clean Si(100)-p(2×2) with buckled dimers, one impact of a neutral 25 eV F atom, incident along the normal, aimed at a point 0.1 Å from the highest Si atom, on a line that passes 0.10 Å from Si at the top and 1.82 Å from Si 1.4 Å below the top, slab at 0 K by r²SCAN molecular dynamics (remark: the pseudopotentials make the closest collision's repulsion too low; the slab is thin for this impact; one trajectory, not a mean) → greatest depth of the F (below the host's highest atom, negative above it) -0.91 Å